DFT results

fluorinated (-111)-oriented slab of monoclinic ZrO2 with 18.0 × 10¹⁴ fluorine atoms per cm², reaction Zr(NH3)* + 4 F* → Zr vacancy + ZrF4(NH3)(g) at a top Zr atom (originally bonded to 6 F; already out on the surface, 6.4 Å from its lattice site), in a rebuilt form of the surface, 1.33 nm² cell by r2SCAN+rVV10 (remark: not checked against measurements; includes a rearrangement of the surface; the surface has many rebuilt forms, and lower ones may exist; the surface is metastable, as it has a lower form) → desorption energy of the etch product 2.93 eV
six-coordinated surface site of GaF3(01-12), reaction Ga(Me2amd)3* → Ga vacancy + Ga(Me2amd)3(g) (Me2amd = N,N'-dimethylacetamidinate) at a top Ga atom (originally bonded to 6 F), 2.01 nm² cell by HSE06-D3(BJ)//r2SCAN+rVV10 (remark: not checked against measurements; a state may be metastable) → desorption energy of the etch product 4.11 eV
SnF4(001) slab, reaction Sn(PEt3)2* + 4 F* → Sn vacancy + SnF4(PEt3)2(g) at a top Sn atom (originally bonded to 6 F), 1.65 nm² cell by ωB97M-V//r2SCAN+rVV10 (remark: not checked against measurements; a state may be metastable) → desorption energy of the etch product 3.79 eV
NiCl2(10-14) + 1 NiCl2 unit, reaction Ni(C2H5)* + Cl* → NiCl(C2H5)(g) at the added Ni atom (originally bonded to 4 Cl), 1.44 nm² cell by ωB97M-V//r2SCAN+rVV10 (remark: not checked against measurements; another spin state is close in energy) → desorption energy of the etch product 1.65 eV